When Li impurity in titanium diboride (space group P6/mmm, No. 191) (rich limits set by the pure elements or spontaneous vacancies, ignoring other compounds) is calculated with optB86b-vdW on r2SCAN geometries (remark: the same calculation in r2SCAN missed its lab check; may not be converged with the cell's size; this route is in doubt), the activation energy for Ti-vacancy-mediated diffusion at equilibrium under Ti-rich conditions, referenced to the most stable site is 10.60 eV and the activation energy for Ti-vacancy-mediated diffusion at equilibrium under B-rich conditions, referenced to the most stable site is 7.31 eV.
When dissolved Hf in TiC (space group Fm-3m) (rich limits set by the pure elements or spontaneous vacancies, ignoring other compounds) is calculated with PBEsol on r2SCAN geometries (remark: the same calculation in r2SCAN missed its lab check; this route is in doubt), the activation energy for Ti-vacancy-mediated diffusion at equilibrium under Ti-rich conditions, referenced to the most stable site is 10.83 eV and the activation energy for Ti-vacancy-mediated diffusion at equilibrium under C-rich conditions, referenced to the most stable site is 10.16 eV.
We ran PBEsol on r2SCAN geometries on Zn impurity in RuTi (space group Pm-3m, No. 221) (rich limits set by the pure elements or spontaneous vacancies, ignoring other compounds) (remark: the same calculation in r2SCAN missed its lab check; may not be converged with the cell's size; this route is in doubt) and found that its activation energy for Ti-vacancy-mediated diffusion at equilibrium under Ru-rich conditions, referenced to the most stable site is 5.21 eV and its activation energy for Ti-vacancy-mediated diffusion at equilibrium under Ti-rich conditions, referenced to the most stable site is 7.76 eV.
When dissolved Ir in TiN (space group Fm-3m) (rich limits set by the pure elements or spontaneous vacancies, ignoring other compounds) is calculated with RPBE on r2SCAN geometries (remark: the same calculation in r2SCAN missed its lab check), the activation energy for Ti-vacancy-mediated diffusion at equilibrium under Ti-rich conditions, referenced to the most stable site is 5.37 eV, the activation energy for N-vacancy-mediated diffusion at equilibrium under Ti-rich conditions, referenced to the most stable site is 2.75 eV, the activation energy for Ti-vacancy-mediated diffusion at equilibrium under N-rich conditions, referenced to the most stable site is 3.05 eV and the activation energy for N-vacancy-mediated diffusion at equilibrium under N-rich conditions, referenced to the most stable site is 7.48 eV.